Calculations on Ta5Ga2Sb [Fmmm] with DFT (r2SCAN) yield a Ta 5d contribution to N(E$_{F}$) in states per eV per Ta atom of 0.71, a Ga 4s contribution to N(E$_{F}$) in states per eV per Ga atom of 0.011, a Ga 4p contribution to N(E$_{F}$) in states per eV per Ga atom of 0.13, a Sb 5s contribution to N(E$_{F}$) in states per eV per Sb atom of 0.017 and a Sb 5p contribution to N(E$_{F}$) in states per eV per Sb atom of 0.076.
Calculations on CaCuAu4Ga2 [R-3m] with DFT (r2SCAN) yield a ΔE$_{f}$ of -0.35 eV/atom.
Calculations on Zn$_{5}$Pt$_{4}$Pd [P4/mmm] with DFT (r2SCAN) yield an average volume of palladium atoms by Bader partitioning of 16.5 Å3, an average volume of platinum atoms by Bader partitioning of 18.2 Å3 and an average volume of zinc atoms by Bader partitioning of 10.3 Å3.
With r²SCAN+rVV10, we obtain for C13H14N6O6 [P-1] a shortest H–O bond length of 0.99 angstrom, a shortest H–N bond length of 1.03 angstrom, a shortest C–H bond length of 1.08 angstrom, a shortest C–O bond length of 1.22 angstrom, a NN N–N separation of 1.32 angstrom and a shortest C–N bond length of 1.34 angstrom.
With DFT (r2SCAN), we obtain for Ti$_{6}$GeTe$_{2}$ [P-62m] (remark: metallic, and in good metals electrons carry most of the heat) a ratio of bulk modulus to shear modulus of 2.82, a longitudinal acoustic velocity of 5.28 km s⁻¹, a speed of sound (transverse waves) of 2.59 km s⁻¹, a mean acoustic wave velocity of 2.91 km s⁻¹, a characteristic Debye temperature Θ of 331 K and a κ$_{ph}$,min of 0.85 W/(m K).
With DFT (r2SCAN), we obtain for NbTi$_{5}$N$_{6}$ [C2/m] an average volume of titanium atoms by Bader partitioning of 7.7 Å3, an average volume of niobium atoms by Bader partitioning of 10.8 Å3 and an average volume of nitrogen atoms by Bader partitioning of 11.2 Å3.
With DFT (r2SCAN), we obtain for Zr$_{6}$MgN [P-1] an average volume per atom of 20.9 Å³ per atom.
With DFT (r2SCAN), we obtain for BiPd$_{8}$Sb$_{2}$ [P-1] a C$_{11}$ of 188 GPa, a C$_{12}$ of 127 GPa, a C$_{13}$ of 116 GPa, a C$_{22}$ of 162 GPa, a C$_{23}$ of 122 GPa and a C$_{33}$ of 208 GPa.
Calculations on SnCuNiY [F-43m] with DFT (r2SCAN) yield a reflectivity for light of wavelength 450 nm of 44 %, a reflectivity for light of wavelength 550 nm of 48 %, a reflectivity for light of wavelength 633 nm of 60 % and a reflectivity for light of wavelength 650 nm of 60 %.
With DFT (r2SCAN), we obtain for ZnNiGe [I4/mmm] a Ge 4p PDOS per atom integrated over occupied states of 3.0 and a germanium 4p band centre (filled states only, Fermi level at zero) of -4.05 eV.
Calculations on Sm$_{4}$Na$_{5}$Si$_{4}$O$_{16}$F [I-4] with DFT (r2SCAN) yield an in-plane (ab) hole effective mass of 20 m0 and a hole effective mass along c of 5.4 m0.
Calculations on ScY$_{3}$As$_{4}$ [P2/c] with DFT (r2SCAN) yield an average volume of yttrium atoms by Bader partitioning of 15.4 Å3, an average volume of scandium atoms by Bader partitioning of 11.7 Å3 and an average volume of arsenic atoms by Bader partitioning of 32.9 Å3.
Calculations on Mg$_{2}$Tb Laves phase with DFT (r2SCAN) yield a ΔE$_{f}$ of -0.10 eV/atom.
Calculations on Cu$_{2}$Sr$_{5}$O$_{8}$ [I4/mmm] with r²SCAN + spin-orbit coupling yield a r2SCAN band gap with spin-orbit coupling of 0.83 eV.
With DFT (r2SCAN), we obtain for GaNiRh$_{2}$ [P4/mmm] a magnetic moment per atom of 0.47 μB/atom.
Calculations on PdFe$_{3}$ [P4/mmm] with DFT (r2SCAN) yield a magnetisation μ$_{0M}$ of 2.07 T and a spin polarization P at the Fermi energy of -64 %.
With r²SCAN+rVV10, we obtain for Fr$_{2}$TeBr$_{4}$Cl$_{2}$ [I4/mmm] a ΔE$_{f}$ of -1.34 eV/atom.
Calculations on TaMgBaN$_{3}$ [Cmcm] with DFT (r2SCAN) yield a shortest Ta–N bond length of 1.90 angstrom, a shortest Mg–N bond length of 2.14 angstrom and a shortest Ba–N bond length of 2.87 angstrom.
Calculations on KBO$_{2}$ [R-3c] with r²SCAN + spin-orbit coupling yield a VB spin splitting of 0.00 meV, a valence-band spin-splitting coefficient α of 0.00 eV Å, a conduction-electron spin splitting of 0.00 meV and a conduction-band spin-splitting coefficient α of 0.00 eV Å.
With DFT (r2SCAN), we obtain for RhBa$_{2}$TeO$_{6}$ [R-3m] an effective mass of electrons in the (001) plane of 2.2 m0 and an electron effective mass m$_{e}$* along the c direction of 1.8 m0.
With DFT (r2SCAN), we obtain for FePt7Cu4 [C2/m] an average volume per atom of 13.9 Å³ per atom.
Calculations on Sn$_{4}$PdIr$_{3}$Ba$_{2}$ [P-4m2] with DFT (r2SCAN) yield a density of states at the Fermi energy of 0.67 per eV per atom.
With DFT (r2SCAN), we obtain for Ca2Mg3Zn3Ge3 [P-62m] an intraband plasma frequency of 2.77 eV, an rms electron group velocity at E$_{F}$ of 5.10 ×10⁵ m/s, a bulk resistivity × electron mean free path of 34.8 ×10⁻¹⁶ Ω m², a lowest plasma frequency ω$_{p}$ of 2.14 eV, a max. plasma freq. of 3.74 eV and a product of resistivity and electron mean free path along the most favourable axis of 20.4 ×10⁻¹⁶ Ω m².
Calculations on YbMnF6 [P-1] with r²SCAN+U shifted to the HSE06 gap yield a refractive index extrapolated to infinite wavelength of 1.55, an ε$_{inf}$ of 2.39, a 589 nm refractive index of 1.59, a zero-frequency electronic birefringence Δn(0) of 0.140, a double refraction for 589 nm light of 0.212 and an Abbe value of 14.